DFT results

[HSE06] Mg8N4H3F [R-3m] (remark: doubtful: the cell and its end members may not have kept one structure): energy of mixing from Mg2NF and Mg2NH in the Fd-3m structure = 3.775 meV/atom